Simulation summary

With r2SCAN+SOC, we obtain for the V_S× defect (site 2 of 4) in a sheet of Pt1 S4 Se2 Sn2 (27-atom simulation cell) (remark: doubtful) a VBM depth below vacuum of 5.54 eV.
Calculations on the (010) surface of Sc2Se3 (P21/m) (13.3 Å film) with r2SCAN meta-GGA yield a VBM depth below vacuum of 5.93 eV.
With MACE-MPA-0 (machine-learned potential), we obtain for La2 Pd2 Rh1 Sn3 Y1 (#38) a bulk elastic modulus of 82 GPa.
With HSE06 hybrid DFT, we obtain for the V_Sn× defect (4-fold site) in Se3 Sn2 (#9) (30-atom simulation cell) a theoretical widest band gap in the vicinity of the Fermi level of 1.062 eV and a theoretical energy separation between the highest filled and lowest empty states of 1.062 eV.
With r2SCAN meta-GGA, we obtain for a C1 N2 V1 W2(11-20) slab (#187) (film thickness 7.1 Å) a workfunction of 4.76 eV.
Calculations on Ag2 Cu1 Fr1 Te2 (#12) with HSE06 hybrid DFT (remark: doubtful: it relaxed to a cell whose proportions differ from the given one's by over 8%) yield a theoretical E_g of 2.87 eV.
Calculations on Co3 Rh2 Ru3 (#25) with MACE-MPA-0 (machine-learned potential) yield a bulk elastic modulus of 251 GPa.
With HSE06 hybrid DFT, we obtain for a Rh1 Ta1(101) slab (#123) (film thickness 9.1 Å) (remark: doubtful: it includes the strain energy of another functional's geometry) a surface formation energy of 2.56 J/m².
Calculations on Au2 Cs1 Rb1 S4 (#83) with DFT-LDA (remark: doubtful) yield an orientationally averaged effective hole mass (harmonic average) of 0.723 m0.
With HISS, we obtain for an Ag2 Al1 Y4 Zn1(10-10) slab (#166) (film thickness 5.8 Å) a theoretical E_g of 0.00 eV.
With DFT (PBEsol), we obtain for As3 Ba4 Mg4 O2 P1 (#38) (remark: doubtful: the gap is so narrow that the bands may be inverted) an orientationally averaged effective hole mass (harmonic average) of 0.365 m0.
Calculations on a Co5 Ni1 Rh2(11-20) slab (#160) (film thickness 5.1 Å) with DFT (PBEsol) yield a DOS within ~0.2 eV of E_F of 1.271 states/eV per atom, a spin polarisation near the Fermi level of -51.89 % and a largest on-site spin moment of 1.990 μ_B.
With vdW-DF-cx, we obtain for the Re_Pt defect in 1T-PtSe₂ (substituted fraction x = 1/9) a DOS within ~0.4 eV of E_F of 0.323 states/eV per atom, a spin polarisation near the Fermi level of -18.07 %, a total magnetization of the cell of 2.53 μ_B and a largest on-site spin moment of 1.673 μ_B.
Calculations on S7 Sb1 Ta4 (#187) (middle impurity pair) with DFT-LDA yield a DOS within ~0.4 eV of E_F of 0.613 states/eV per atom.
With r2SCAN meta-GGA, we obtain for the Al_Sn× defect (site 3 of 3) in Ag3 Al1 Sn4 Sr2 (#115) (30-atom simulation cell) a DOS within ~0.4 eV of E_F of 0.278 states/eV per atom.
When undoped Bi2Se3 (tetradymite, R-3m) is measured, the band gap is 0.27 eV (298 K). Calculations on the Sb_Bi defect in rhombohedral Bi₂Se₃ (#166) (substituted fraction x = 1/14) with HSE06+D3(BJ) yield a theoretical widest band gap in the vicinity of the Fermi level of 0.802 eV and a theoretical energy separation between the highest filled and lowest empty states of 0.802 eV.